First-principles data

With PBEsol, we obtain for a (100) film of PbAu$_2$Y$_2$ (approx. thickness 8 Å, Ag instead of the outermost Au) a mean distance to the nearest neighbour of 2.911 Å, a height between the outermost atoms of 6.241 Å and a distance from a replaced site to the nearest atom of the rest of the film of 2.864 Å. With r²SCAN, we obtain for the (100) surface of YRh2Zn4 in P42/mnm (11.0 Å film) a mean distance to the nearest neighbour of 2.561 Å, a distance between the film's outermost nuclei of 10.54 Å and a shortest distance between two atoms of 2.423 Å. Calculations on the (100) face of orthorhombic Al$_2$In$_3$Sb$_5$ in Imm2 (4.5 Å slab) with HSE06 yield a mean distance to the nearest neighbour of 2.679 Å, a distance between the film's outermost nuclei of 3.151 Å and a shortest distance between two atoms of 2.615 Å. With r²SCAN, we obtain for the (010) face of monoclinic In$_2$CuSe$_3$Cl in Cm (6.1 Å slab) a mean distance to the nearest neighbour of 2.467 Å, a distance between the film's outermost nuclei of 5.038 Å and a shortest distance between two atoms of 2.365 Å. Calculations on the (100) surface of Ti2IrSi2 in P4/mbm (12.2 Å film) with r²SCAN yield a mean distance to the nearest neighbour of 2.471 Å, a distance between the film's outermost nuclei of 11.17 Å and a shortest distance between two atoms of 2.336 Å. Calculations on the (10$\bar{1}$0) face of hexagonal GaCo$_3$Mg$_2$ in P6$_3$/mmc (8.4 Å slab) with PBEsol yield a mean distance to the nearest neighbour of 2.448 Å, a distance between the film's outermost nuclei of 7.086 Å and a shortest distance between two atoms of 2.232 Å. With PBEsol, we obtain for a (100) film of FeIr2Rh (about 8 Å thick ({110} on the underlying tetragonal axes), with Ru for the outermost Fe) a mean distance to the nearest neighbour of 2.579 Å, a height between the outermost atoms of 5.578 Å and a distance from a replaced site to the nearest atom of the rest of the film of 2.602 Å. Calculations on the (001) face of tetragonal Cu$_7$Ag$_2$ in I4/mmm (15.2 Å slab) with r²SCAN yield a mean distance to the nearest neighbour of 2.524 Å, a distance between the film's outermost nuclei of 12.90 Å and a shortest distance between two atoms of 2.470 Å. With r²SCAN, we obtain for the (100) face of orthorhombic Ru$_2$BaO$_6$ in Pbam (9.0 Å slab) a mean distance to the nearest neighbour of 1.965 Å, a distance between the film's outermost nuclei of 8.062 Å and a shortest distance between two atoms of 1.812 Å. With HSE06, we obtain for the (010) face of orthorhombic Hg$_2$Cd$_3$S$_4$Te in Imm2 (8.5 Å slab) a mean distance to the nearest neighbour of 2.523 Å, a distance between the film's outermost nuclei of 7.537 Å and a shortest distance between two atoms of 2.471 Å. Calculations on the (11$\bar{2}$0) face of rhombohedral AlPt$_2$Y in R$\bar{3}$m (4.3 Å slab) with r²SCAN yield a mean distance to the nearest neighbour of 2.570 Å, a distance between the film's outermost nuclei of 2.217 Å and a shortest distance between two atoms of 2.484 Å. With r²SCAN, we obtain for the (100) surface of Ca3Rh in Pnma (7.6 Å film) a mean distance to the nearest neighbour of 2.927 Å, a distance between the film's outermost nuclei of 5.899 Å and a shortest distance between two atoms of 2.745 Å.